Simulation summary

According to r2SCAN+rVV10, the removal of one surface atom as RuCl4(g) on Cl-covered RuAl(110) at a coverage of 8.0 Cl atoms/nm², starting from the clean surface (1.00 nm² cell) (remark: not checked against measurements; an upper bound; r2SCAN+rVV10's magnetism here may be an artefact) has a ΔE_rem (minimum over sites found, any ligands supplied by the surface) of 8.49 eV. According to rev-vdW-DF2//r2SCAN+rVV10, the removal of one surface atom as SiCl2(g) on HCl-covered Si(111):H (one H atop each top-layer Si atom, 3.5 adsorbed HCl per nm²) (1.15 nm² cell) (remark: not checked against measurements; a rebuilt layer, which a real surface needn't reach; an upper bound) has a ΔE_rem (minimum over sites found, any ligands supplied by the surface) of 1.70 eV. At the RPBE//r2SCAN+rVV10 level, the removal of one surface atom as GeBr2(g) on initially unpassivated, dimerized germanium (100) in the buckled p(2×2) structure, after taking up 3.1 HBr per nm² by adsorption (1.28 nm² cell) (remark: not checked against measurements; an upper bound) shows a ΔE_rem (minimum over sites found, any ligands supplied by the surface) of 2.48 eV. According to rev-vdW-DF2//r2SCAN+rVV10, the removal of one surface atom as AlF3(g) on initially bare Al(111), after adsorbing 21.8 F per nm² (0.83 nm² cell) (remark: not checked against measurements; a rebuilt layer, which a real surface needn't reach; an upper bound) has a ΔE_rem (minimum over sites found, any ligands supplied by the surface) of 3.01 eV. According to r2SCAN+rVV10, the removal of one surface atom as HfCl4(g) on pristine monoclinic HfO2(-111) slab after swapping 3.1 O atoms per nm² for 2 Cl atoms each (1.31 nm² cell) (remark: not checked against measurements; an upper bound) has a ΔE_rem (minimum over sites found, any ligands supplied by the surface) of 6.13 eV. According to rev-vdW-DF2//r2SCAN+rVV10, the removal of one surface atom as NiBr2(g) on initially bare NiSi(010), in the setting Pnma, whose b is the shortest axis, after adsorbing 3.5 Br per nm² (1.13 nm² cell) (remark: not checked against measurements; a rebuilt layer, which a real surface needn't reach; an upper bound; the starting surface has a lower form) has a ΔE_rem (minimum over sites found, any ligands supplied by the surface) of 4.68 eV. According to r2SCAN+rVV10, the removal of one surface atom as CuO(g) on O-covered Cu(100) at a coverage of 1.0 O atoms/nm², starting from the clean surface (1.01 nm² cell) (remark: not checked against measurements; an upper bound) has a ΔE_rem (minimum over sites found, any ligands supplied by the surface) of 6.52 eV. According to RPBE//r2SCAN+rVV10, the removal of one surface atom as SiH4(g) on 4H-SiC(0001), with one H on each top Si atom, after adsorbing 6.1 H per nm² (0.98 nm² cell) (remark: not checked against measurements; a rebuilt layer, which a real surface needn't reach; an upper bound; on the hexagonally stacked one of this polytype's two terraces) has a ΔE_rem (minimum over sites found, any ligands supplied by the surface) of 1.67 eV. At the RPBE//r2SCAN+rVV10 level, the removal of one surface atom as H2O(g) on HCl-adsorbed rutile TiO2(110) (surface density 2.6 HCl nm⁻², no preadsorbed species) (1.15 nm² cell) (remark: not checked against measurements; an upper bound; sensitive to the slab's thickness) shows a ΔE_rem (minimum over sites found, any ligands supplied by the surface) of 1.08 eV. At the rev-vdW-DF2//r2SCAN+rVV10 level, the removal of one surface atom as RuO3(g) on O-covered Ru(10-10) at a coverage of 26.2 O atoms/nm², starting from the clean surface (0.92 nm² cell) (remark: not checked against measurements; a rebuilt layer, which a real surface needn't reach; an upper bound; its electronic state is in doubt; r2SCAN+rVV10's magnetism here may be an artefact) shows a ΔE_rem (minimum over sites found, any ligands supplied by the surface) of 6.11 eV. According to RPBE//r2SCAN+rVV10, the removal of one surface atom as Ni(g) on (110)-oriented nickel with a clean surface (0.68 nm² cell) (remark: not checked against measurements; an upper bound; its electronic state is in doubt) has a ΔE_rem (minimum over sites found, any ligands supplied by the surface) of 4.45 eV. According to HSE06//r2SCAN+rVV10, the removal of one surface atom as GeH2(g) on Si0.5Ge0.5(100)-(2×1), with one H on each dimer atom, after adsorbing 1.6 HF per nm² (1.23 nm² cell) (remark: not checked against measurements; a rebuilt layer, which a real surface needn't reach; an upper bound; one random arrangement of the alloy) has a ΔE_rem (minimum over sites found, any ligands supplied by the surface) of 3.86 eV.